compound & symmetry & system & observed & method & remark & m$_{e}$* [m_e] \\
\hline
monoclinic BiFeTe & No. 14 & - & - & revTPSS & doubtful: the gap is so narrow that the bands may be inverted & 0.86 \\
monoclinic C$_{4}$H$_{9}$N & No. 14 & sheared by +4.5% between the [100] and [010] axes & - & HSE06+D3 & doubtful: the cell may not be fully relaxed & 1.28 \\
rhombohedral ZnKN$_{3}$O$_{6}$ & No. 146 & - & - & BEEF-vdW & doubtful & 5.44 \\
Ge$_{2}$Bi$_{2}$Se$_{5}$ & - & sheet, under an in-plane biaxial strain of -0.5% & - & TPSS & - & 0.12 \\
Sr3Ga3Ge2TaO14 & P321 & +2% biaxial strain in the (0001) plane & - & r2SCAN+D3(BJ) & - & 0.43 \\
H8TiN2F6 & P-3m1 & - & - & LDA & doubtful & 8.45 \\
tetragonal WO$_{3}$ & No. 130 & -0.75% axial strain in the [001] direction & unstrained WO3 (P21/c): electron mass = 0.9 m_e (298 K, approximate value) & r²SCAN & - & 0.30 \\
Al7P4Sb3 & R3 & -3% biaxial strain in the (11-20) plane, other dimensions held & - & SG4 & - & 0.29 \\
orthorhombic Sn$_{3}$GeO$_{8}$ & No. 21 & - & - & mBJ & - & 0.31 \\
monoclinic PdSBr & No. 12 & - & - & MS2 & - & 0.65 \\
orthorhombic CaB$_{2}$O$_{4}$ & No. 66 & - & - & GGA-PBEsol & - & 1.14 \\
tetragonal Sn$_{3}$SiO$_{8}$ & No. 121 & at the lattice parameters of Zr$_{3}$SiO$_{8}$ & - & r²SCAN & - & 0.20 \\